Simulation summary

When an O atom (bonded to 2 In and 1 Ga at 1.83 to 2.25 Å) in a-InGaZnO4 (defect-free, quenched sample 3) is calculated with LAK on r2SCAN geometries (remark: such values missed their lab check; a learned potential made the glass), the ¹⁷O quadrupole coupling C_Q (eQV_zz/h) is 2.94 MHz.